Simulation summary

Li6AsPO8 (No. 6) by DFT (PBEsol) -> mass per unit volume 2.841 g/cc, mean distance to the closest neighbouring atom 1.748 Å, lattice parameter along the a axis 4.895 Å, lattice parameter b 6.197 Å, unit-cell edge length c 5.309 Å, lattice parameter β (conventional cell) 90.21 °
CaZn3O4 (calcium zinc oxide) (No. 38), (010) surface, thickness t = 7.8 Å by r2SCAN meta-GGA (remark: doubtful: the cell's symmetry or starting geometry may have kept it from a lower structure) -> surface formation energy 2.5 J/m2
tantalum pentoxide (Ta2O5) (No. 8) by SevenNet-0+D3(BJ) (machine-learned potential) -> formation energy from the elements -2.8 eV per atom; vs lab value: Ta2O5 (phase not stated): formation enthalpy -489 kcal/mol, or -3.029 eV/atom (298 K)
hafnium indium carbide MAX phase by DFT (PBE) -> density of electronic states g(E) within roughly 0.4 eV on either side of the Fermi level 0.275 states/eV per atom